Computed values

crystal; case; method; remark; result
SiH3(ads) on Mo3Si(110) with Si termination and a precoverage of 8.9 Si/nm²; lateral cell area: 1.35 nm²; rev-vdW-DF2; -; "net Bader charge on the adsorbate 0.19 e; work function change on adsorption -0.18 eV; highest harmonic wavenumber of the adsorbate 2161 cm-1"
Zr(NEtMe)4 adsorbed on a free monolayer of h-BN; molecular adsorption, coverage 0.74 nm⁻²; r2SCAN+rVV10; -; "net Bader charge on the adsorbate 0.00 e; vacuum level shift on adsorption -0.02 eV"
H2 adsorbed on Al-terminated Al3Ti(110) precovered with 6.4 I per nm²; 1.4 nm² cell; rev-vdW-DF2; the layer has a lower arrangement that the search missed; "net Bader charge on the adsorbate -0.01 e; work function change on adsorption 0.00 eV; highest harmonic wavenumber of the adsorbate 4276 cm-1"
Al(N(CH3)2)3Cl adsorbed on Al/Cu-terminated η2-CuAl(001) (axes b < c < a); -; rev-vdW-DF2; -; "net Bader charge on the adsorbate -1.10 e; work function change on adsorption (one adsorbate per 1.48 nm²) -0.47 eV; highest harmonic wavenumber of the adsorbate 3062 cm-1"
CCF3 on the (111) surface of iridium precovered with 5.8 oxygen atoms per nm²; lateral cell area: 1.03 nm²; rev-vdW-DF2; -; "net Bader charge on the adsorbate -0.43 e; work function change on adsorption 0.27 eV; highest harmonic wavenumber of the adsorbate 1181 cm-1"
H2 on the Ni-terminated (100) surface of δ-Ni2Si (axes b < a < c) bearing 2.9 PF3 species per nm²; lateral cell area: 1.05 nm²; rev-vdW-DF2; -; "net Bader charge on the adsorbate 0.01 e; work function change on adsorption -0.08 eV; highest harmonic wavenumber of the adsorbate 3007 cm-1"
MoH2(NH3)Cp2 adsorbed on Mo/N-terminated β-Mo2N(001); -; rev-vdW-DF2; an adsorbate's ring lies on the surface, and has nearly left its metal; "net Bader charge on the adsorbate -1.89 e; work function change on adsorption (one adsorbate per 1.62 nm²) -1.16 eV; highest harmonic wavenumber of the adsorbate 3436 cm-1"
Al(CH3)2 on the Al/Sc-terminated (111) surface of Al3Sc at an initial Cl coverage of 8.6 atoms nm⁻²; lateral cell area: 1.16 nm²; rev-vdW-DF2; the layer rearranges into a higher form than its reference, and a lower one may exist; "net Bader charge on the adsorbate 0.86 e; work function change on adsorption -0.14 eV; highest harmonic wavenumber of the adsorbate 3012 cm-1"